Calculated properties

crystal & case & theory & remark & result \\
\hline
ruthenium at the Σ7 (321)[-111] symmetric tilt grain boundary in fcc rhodium & one impurity atom per 0.81 nm² & DFT (r2SCAN) & only its sign was checked against measurements; the host has moments that may be an artifact & Rice-Wang ΔW_sep per solute, no solute migration to a better surface site after cleavage (< 0 embrittling) 0.43 eV; Δ(2γ_int), solute left at its as-cleaved site 0.08 J/m² \\
Li at the Σ5 (310)[001] symmetric tilt grain boundary in fcc Cu & one solute atom per 0.81 nm² & RPBE & only its sign in r2SCAN was checked against measurements & solute-induced change in the work of separation per solute atom in the Rice-Wang model, lowest-energy site on either fracture surface (negative = embrittling) -0.31 eV \\
Au at the coincidence interface of Cu(111) with N-terminated WC-type TaN(0001) & one solute atom per 0.66 nm², matched at 4:3 surface cells, rotated by 30°, TaN strained by -0.6% and -0.6% & RPBE & the same calculation in r2SCAN missed its lab check; an idealized interface, with no sites tried inside the TaN; the fracture surfaces are metastable & Rice-Wang change in work of separation per solute atom, solute on the TaN fracture surface (negative if embrittling) -0.53 eV \\
Mo replacing Co at the coincident-site interface formed by Si-terminated CoSi2(111) and Ta-terminated WC-type TaN(0001) & area per solute 0.86 nm², supercell with 7:12 surface cells, rotation angle 10.9°, in-plane strains in TaN of -2.2% and -2.2% & DFT-PBEsol & the same calculation in r2SCAN missed its lab check; an idealized interface, with no sites tried inside the TaN; the conductor would break within itself first & Rice-Wang change in work of separation per solute atom, solute on the CoSi2 fracture surface (negative if embrittling) 0.93 eV \\
Co replacing Si at the (101) twin boundary in C54-phase TiSi2 & A = 0.80 nm² per solute, unit cell set with c > b > a & DFT (r2SCAN) & not checked against measurements; the host has moments that may be an artifact & solute-induced change in the work of separation per solute atom in the Rice-Wang model, lowest-energy site on either fracture surface (negative = embrittling) -0.48 eV; solute-induced change in work of separation, with the solute at its most stable site on either fracture surface -0.10 J/m²; solute segregation energy to the free surface of TiSi2, substitutional bulk reference, most favourable site on either fracture surface (negative favours segregation) -1.51 eV \\
Mn on the Al site at the Σ11 (113)[1-10] symmetric tilt grain boundary in L1_2 Al3Sc & one impurity atom per 1.11 nm² & DFT (r2SCAN) & not checked against measurements & Rice-Wang ΔW_sep per solute, no solute migration to a better surface site after cleavage (< 0 embrittling) 0.73 eV; Δ(2γ_int), solute left at its as-cleaved site 0.11 J/m²; surface binding energy of the solute with respect to a substitutional site in bulk Al3Sc, solute left in place on cleavage, negative for binding 0.65 eV \\
IrAl(110) / TaN(0001) (WC type, Ta-terminated) coincidence interface containing interstitial F & area per solute 1.14 nm², supercell with 9:16 surface cells, rotation angle 5.9°, in-plane strains in TaN of -0.4% and -4.2% & RPBE & the same calculation in r2SCAN missed its lab check; an idealized interface, with no sites tried inside the TaN; the conductor would break within itself first & Rice-Wang change in work of separation per solute atom, solute on the IrAl fracture surface (negative if embrittling) -2.84 eV \\
F at the Σ5 (210)[001] symmetric tilt grain boundary in fcc Au & one solute atom per 0.76 nm² & DFT (r2SCAN) & only its sign was checked against measurements & solute-induced change in the work of separation per solute atom in the Rice-Wang model, lowest-energy site on either fracture surface (negative = embrittling) -0.80 eV; solute-induced change in work of separation, with the solute at its most stable site on either fracture surface -0.17 J/m² \\